Computed values

| Compound | Symmetry | Case | Functional | Remark | Result |
|---|---|---|---|---|---|
| AgZn5Ga4 | R-3m, #166 | - | r2SCAN+SOC | doubtful | electronic DOS in a window of about ±0.4 eV centered on the Fermi energy 0.253 states/eV per atom |
| Sc4Te4Se | C2/m, #12 | phosphorus dopant on a tellurium site (P_Te) (5-fold site), sublattice concentration 1/12 | SOGGA | - | electronic DOS in a window of about ±0.4 eV centered on the Fermi energy 0.437 states/eV per atom |
| HfTi3C2N2 | Pmmm | O substituting for N (next to 2 Hf and 4 Ti), 25% O | r²SCAN | - | electronic DOS in a window of about ±0.4 eV centered on the Fermi energy 0.274 states/eV per atom |
| Ru4IrNiAl4 | P4mm | - | HSE03 | - | electronic DOS in a window of about ±0.4 eV centered on the Fermi energy 0.568 states/eV per atom |
| Sc2Rh4ZnGa | P4/mmm, #123 | - | r2SCAN+SOC | - | electronic DOS in a window of about ±0.4 eV centered on the Fermi energy 0.315 states/eV per atom |
| Sc4Zn | I4/mmm, #139 | lithium dopant on a zinc site (Li_Zn), sublattice concentration 1/5 | r²SCAN | - | electronic DOS in a window of about ±0.4 eV centered on the Fermi energy 1.394 states/eV per atom |
| AgSn2GeAs4 | I-42m, #121 | - | r²SCAN | - | electronic DOS in a window of about ±0.4 eV centered on the Fermi energy 0.337 states/eV per atom |
| CuInGa4O8 | F-43m, #216 | neutral gallium vacancy (V_Ga), calculated in a cell of 28 atoms | mBEEF | - | electronic DOS in a window of about ±0.4 eV centered on the Fermi energy 0.142 states/eV per atom; spin polarization near the Fermi level -82.90 %; cell spin magnetic moment 3 μB; max. atomic spin moment ms 0.803 μB |